DFT results

ZnSiN2 (R3m), +1.5% biaxial strain in the (0001) plane, other dimensions held by vdW-DF → harmonic average of the effective mass of holes over crystal directions 0.491 m0, E_strained − E_unstrained 5.505 meV per atom, direction-averaged in-plane stress σ_ip (positive for tension) 5.167 GPa
MoHfN2 (P-6m2), on the lattice of HfNbN2 by GGA-PBE → electronic DOS in a window of about ±0.2 eV centered on the Fermi energy 0.630 states/eV per atom, mean Fermi speed 2.912 10⁵ m/s